DFT results

bare Rh(111), Cl atom (bonded to W) of intact adsorbed WCl5, coverage 1.01 per nm² by RPBE ΔSCF on r2SCAN+rVV10 geometries (remark: its lab check passed, but had no case like this; includes a rearrangement of the slab; may be in another magnetic state; at best metastable, as a reacted form is lower; a charge-transfer final state, so the main line may lie higher) -> BE(Cl 2p3/2) relative to the Fermi edge with single-line experimental calibration 197.70 eV
hydroxylated monoclinic HfO2(001), with 7.6 bridging OH per nm², then modified (OH replaced by Cl: 5.7 per nm²), recoil ejection of HfCl from the surface, kick away from the surface along its normal, on HfCl as a whole incl. bridging ligands, 4 Hf-O, 1 Hf-Cl and 1 Cl-Hf anchoring bonds, Hf 2.52 Å below the topmost atom, 1.06 nm² cell, 0 K by r²SCAN -> mean Hf–O anchoring bond length, pre-kick 2.06 Å, initial length of the Hf–Cl bond to the surface 2.66 Å, initial length of the Cl–Hf bond to the surface 2.81 Å, r(Hf–Cl) within the group, before the kick 2.46 Å, initial net Bader charge of the group 1.87 e, Bader partial charge on the recoil hafnium atom before it is kicked 2.53 e
w-AlN, yttrium dopant on an aluminum site adjacent to interstitial hydrogen (Y(Al)–Hᵢ), charge -1, atom: N with 3 Al at 1.82 to 1.88 Å and 1 Y at 2.18 Å, 2.2 Å from the defect by r²SCAN -> N Bader charge q (ground state) -2.26 e, Δq_Bader(N) relative to the pristine bulk 0.14 e
alpha-GaN, scandium dopant on a gallium site adjacent to a nitrogen-site vacancy (Sc(Ga)–V(N)), charge +2, spin 1/2, about Cs symmetry, nucleus: Ga with 4 N at 1.92 to 2.00 Å, 6.04 Å from the atom with the most spin, mean of 2 alike by r2SCAN on HSE06 geometries (remark: rough, as it's sensitive to the k-mesh; the isotropic part lacks core polarization; in a test radical the isotropic part was over 25% off the all-electron value) -> ⁶⁹Ga isotropic hyperfine coupling 15.5 MHz, Ga-69 dipolar hyperfine constant A_dip (A∥ = A_iso + 2A_dip) 1.60 MHz
pristine InP (110) facet, Si atom (in Cl2HSi; bonded to H and 2 Cl, and to P of the surface) of reacted SiHCl3 (split into Cl2HSi (on P) and Cl (on In)), 0.68 nm⁻² coverage by r2SCAN ΔSCF on r2SCAN+rVV10 geometries (remark: not checked against measurements; other products may be lower) -> Si 2p3/2 core-level shift relative to Si bonded to H and 3 Cl in gas-phase SiHCl₃ -2.26 eV, initial-state term of the Si 2p3/2 core-level binding-energy shift relative to Si with one H and 3 Cl neighbours in gaseous SiHCl₃ -0.10 eV, final-state component of the Si 2p3/2 core-level shift (CLS) vs. Si bonded to H and 3 Cl in gas-phase SiHCl₃ -2.16 eV
diffusion of the pair of substitutional B and a vacancy on Si sites in bulk tetragonal MoSi2 by PBEsol (remark: the same calculation in r2SCAN missed its lab check) -> migration energy (Em) 0.61 eV
homogeneous gas-phase protolytic reaction between Zn(C₂H₅)(OH) and H₂O producing Zn(OH)₂ and C₂H₆ by PW6B95-D3(BJ)//ωB97X-D3(BJ) -> ΔrH(298 K) -52.2 kJ/mol
amorphous Ga-Zn oxide (Ga:Zn = 1:5), H atom (of a hydroxyl; nearest O at 0.987 and 1.84 Å; its O has Zn at 1.97 Å (which has 4 O), Zn at 2.04 Å (4 O), Zn at 2.12 Å (5 O)) at interstitial H (charge +1; as a hydroxyl; nearest metals Zn at 2.4 Å, Zn at 2.4 Å, Zn at 2.5 Å, Zn at 2.5 Å and Zn at 2.7 Å) by r²SCAN (remark: such values missed their lab check, which had only other elements; a learned potential made the glass) -> ²H NMR quadrupolar coupling parameter C_Q 0.227 MHz, quadrupolar asymmetry parameter ηQ 0.05
hydroxylated α-Al2O3(1-102), with 4.1 terminal OH and 4.1 bridging OH per nm², after adsorbing 0.8 HF per nm², reaction HF(g) → HF(surface, split or whole), 1.22 nm² cell by RPBE//r2SCAN+rVV10 (remark: not checked against measurements; the starting surface has a lower form) -> integral reaction energy at this coverage, averaged from zero coverage -1.81 eV
reaction SiH2Cl2* → SiH2Cl* + Cl* on Si-terminated PtSi(011) (axes b < a < c) precovered with 3.8 CH3 per nm², supercell area of 1.58 nm² by rev-vdW-DF2 (remark: this method missed its lab check on clean surfaces' barriers) -> forward activation barrier from the adsorbed reactant 0.40 eV, Ea of the reverse step, with the products adsorbed apart as the reference 1.79 eV, energy of the activated complex relative to the reactant in the gas phase -0.03 eV, ΔEa,app (covered − clean), with gas-phase reference states -0.10 eV
cubic diamond (C), aluminum on a lattice site adjacent to beryllium on a lattice site (Al(C)–Be(C)), charge +1, spin 1, about C3v symmetry, nucleus: C with 4 C at 1.53 to 1.55 Å, 2.42 Å from the atom with the most spin, mean of 3 alike by HSE06 -> ¹³C isotropic hyperfine parameter a_iso 6.73 MHz, dipolar ¹³C hyperfine coupling constant T (A∥ = a_iso + 2T) 2.08 MHz, spin density integrated over the atom's Voronoi cell 0.028 electrons, s-projected spin magnetization within the atom's PAW sphere 0.002 electrons, Np↑ − Np↓ in the atom's PAW sphere 0.021 electrons
TiSi2 (Cmcm), dissolved Zn, rich limits set by the pure elements or spontaneous vacancies, ignoring other compounds by RPBE on r2SCAN geometries (remark: the same calculation in r2SCAN missed its lab check) -> equilibrium activation energy Q for diffusion via Si vacancies in the Ti-rich limit, measured from its lowest-energy site 0.86 eV, equilibrium activation energy Q for diffusion via Si vacancies in the Si-rich limit, measured from its lowest-energy site 1.54 eV